{"formula": "Si dangling bond backed by two C and one N near the nitrided SiO₂/4H-SiC(112̄0) interface", "case": "0.6 Å into the 4H-SiC from interface 1, total charge 0, reaction: Si• + H2O → Si-OH + H", "xc": "HSE06 + transition-state theory with a kT/h prefactor", "remark": "one path at one site in one model; an end point may not be fully relaxed; more than one step, with one saddle converged; not checked against measurements", "log10 of the zero-point-corrected forward rate per second (at 125 °C)": 3.5, "log10 of the zero-point-corrected forward rate per second (at 400 °C)": 7.6, "log10 of the zero-point-corrected reverse rate per second (at 125 °C)": 1.6, "log10 of the zero-point-corrected reverse rate per second (at 400 °C)": 6.4}
{"formula": "a Si dangling bond (backed by two Ge and one O) near the interface of HfO2/SiO2 on Si0.75Ge0.25(001) strained to Si", "case": "0.4 Å into the Si0.75Ge0.25 from interface 4, the lower (001) face of Si0.75Ge0.25 against SiO2, total charge 0, reaction: Si• + H2O → Si-OH + H", "xc": "RPBE + transition-state theory with a kT/h prefactor", "remark": "one path at one site in one model; the released atom ends up bonded, not free; not checked against measurements", "log10 of the zero-point-corrected forward rate per second (at 125 °C)": -5.6, "log10 of the zero-point-corrected forward rate per second (at 400 °C)": 2.2}
{"formula": "oxygen vacancy (V_O) close to the interface between amorphous SiO₂ and amorphous InGaZnO₄", "case": "5.9 Å into the amorphous SiO2 from interface 2, total charge 0, reaction: Si-Si + H2 → Si-H + H-Si", "xc": "RPBE + transition-state theory with a kT/h prefactor", "remark": "one path at one site in one model; may include a change elsewhere in the stack; not checked against measurements", "log10 of the zero-point-corrected forward rate per second (at 125 °C)": -21.0, "log10 of the zero-point-corrected forward rate per second (at 400 °C)": -6.9, "log10 of the zero-point-corrected reverse rate per second (at 125 °C)": -8.5, "log10 of the zero-point-corrected reverse rate per second (at 400 °C)": 0.5}
{"formula": "SiO₂ on (001)-oriented Si", "case": "Si dangling bond (backed by three Si, a model of the Pb1 centre) near the interface, 0.6 Å into the Si from interface 2, total charge 0, reaction: Si-H + H2O → Si-OH + H2", "xc": "r2SCAN+rVV10 + transition-state theory with a kT/h prefactor", "remark": "one path at one site in one model; not checked against measurements", "log10 of the zero-point-corrected forward rate per second (at 125 °C)": -3.8, "log10 of the zero-point-corrected forward rate per second (at 400 °C)": 3.3}